Computed values

| formula | space group | method | result |
|---|---|---|---|
| K<sub>2</sub>Tl<sub>2</sub>CdF<sub>6</sub> | C2/m | r²SCAN + SOC | valence spin splitting 0.00 meV; valence spin splitting coefficient α 0.00 eV Å; conduction spin splitting 0.00 meV; conduction spin splitting coefficient α 0.00 eV Å |
| Ba2AuGe | P21/m | DFT (r2SCAN) | field gradient Vzz (Ge) -8.32 ×10²¹ V/m²; field gradient's asymmetry (Ge) 0.17; quadrupole coupling size (Ge) 39.4 MHz; highest NQR line (Ge) 6.55 MHz |
| IrV<sub>3</sub>O<sub>9</sub> | C2/c | r²SCAN+U | hole mass (at 5° from the normal to the bc plane) 1.1 m_e; hole mass (along b) 3.2 m_e; hole mass (at 5° from c) 9.5 m_e |
| LaPd<sub>3</sub>P | Aea2 | DFT (r2SCAN) | energy of formation -0.99 eV per atom |